Calculated properties

1. Ni(CH₃C(O)CHC(CH₂)O)* on Si-terminated NiSi₂(111): rev-vdW-DF2 d(Ni_ads–Si_surf), shortest 2.21 Å, shortest nickel-nickel bond from adsorbate to surface 2.56 Å, d(O_ads–Si_surf), shortest 1.71 Å, r_max(Ni–C), adsorbate-internal bonds 2.16 Å, d_max(C-C) within the adsorbate 1.49 Å, r_max(C–O), adsorbate-internal bonds 1.41 Å
2. Ni(CO) adsorbed on Ni/Si-terminated NiSi(010) (axes b < a < c): rev-vdW-DF2 d(Ni_ads–Si_surf), shortest 2.20 Å, shortest nickel-nickel bond from adsorbate to surface 2.45 Å, r(Ni–C) within the adsorbate 1.76 Å, r(C–O) within the adsorbate 1.15 Å
3. NiF₂ on Ni-terminated δ-Ni₂Si(100), axes b < a < c: rev-vdW-DF2 (remark: a pose with a barely broken bond is lower; some starts fell apart, so it may be short-lived) d(Ni_ads–Si_surf), shortest 2.31 Å, shortest nickel-nickel bond from adsorbate to surface 2.42 Å, d(F_ads–Ni_surf), shortest 1.93 Å, r(Ni–F) within the adsorbate 2.01 Å